Computed values

| formula | symmetry | system | method | lattice constant a [Å] | mean distance from the doped site to its 6 nearest neighbours [Å] | change in volume per atom [%] |
|---|---|---|---|---|---|---|
| C15 NbCr2 | Fd-3m | Hf substituting for Cr, 25% Hf | r2SCAN | 7.195 | 2.592 | 12.43 |